First-principles data

| Compound | Space group | Case | Functional | Remark | Highest-frequency Γ mode without LO–TO splitting [1/cm] |
|---|---|---|---|---|---|
| Mg₂Zn₃S₂Se₃ | R3m | - | DFT-PBEsol | without LO-TO splitting | 374 |
| InGaS₂Se | Cm | +1.5% biaxial strain in the (001) plane | DFT-HSE06 | without LO-TO splitting | 327 |
| TiNi6In | P4/mmm | - | PET-OMat-S (machine-learned potential) | without LO-TO splitting | 269 |
| Mg₂Cd₃ZnTe₆ | C222 | - | DFT-PBEsol | without LO-TO splitting | 260 |
| Ca₂SnGeSe₄ | P2/m | -1.5% biaxial strain in the (001) plane | DFT-r2SCAN | without LO-TO splitting | 225 |
| GaAl₂BAs₄ | P3m1 | on the lattice of GaAl2BP4 | DFT-HSE06 | without LO-TO splitting | 703 |
| In₂Al₃PAs₄ | I-4m2 | at 4 GPa | DFT-PBEsol | without LO-TO splitting | 422 |
| La2Pd3NiAl2 | P3m1 | - | PET-OMat-S (machine-learned potential) | without LO-TO splitting | 281 |
| ZrMo₂N₃ | P4/mmm | - | DFT-PBEsol | without LO-TO splitting | 578 |
| L12 TaCo₃ | - | +0.8% biaxial strain in the (111) plane | DFT-HSE06 | without LO-TO splitting | 305 |
| 1T-SnSe2 | P-3m1 | - | r²SCAN+D3(BJ) | without LO-TO splitting | 251 |
| InAl₃SbAs₃ | P3m1 | - | PET-OMAD-S (machine-learned potential) | without LO-TO splitting | 352 |
| K₂S₂O₅ | P2₁/m | - | PET-MAD-S 1.6+D3(BJ) (machine-learned potential) | without LO-TO splitting | 1154 |
| MgHgZn2Te4 | P3m1 | - | DFT-PBEsol | without LO-TO splitting | 272 |
| GaAl₃P₂Bi₂ | R3m | -0.75% biaxial strain in the (0001) plane | SG4 | without LO-TO splitting | 418 |
| CsRb₂ReO₄ | I-4 | - | DFT-PBEsol | without LO-TO splitting | 847 |
| corundum-type V2O3 | R-3c | +2.4% uniaxial strain along [0001], other dimensions held | SevenNet-0 (machine-learned potential) | without LO-TO splitting | 598 |
| ordered Ba₀.₅Ca₀.₅Te | R3m | - | DFT-PBEsol | without LO-TO splitting | 195 |
| FrScSe2 | R-3m | on the lattice of FrLuSe2 | DFT-PBEsol | without LO-TO splitting | 242 |
| Ca2FeO2F2 | I4/mmm | - | HSE03 | without LO-TO splitting | 584 |
| HfPd₂Si | P6₃/mmc | - | PET-MAD-S 1.6 (machine-learned potential) | without LO-TO splitting | 325 |
| cubic perovskite SrHfO₃ | - | at 10 GPa | DFT-PBEsol | without LO-TO splitting | 662 |
| YCuGe | P63mc | on the lattice of YAuGe | DFT-PBEsol | without LO-TO splitting | 190 |
| MoAgGa2 | P4/mmm | - | DFT-HSE06 | without LO-TO splitting | 231 |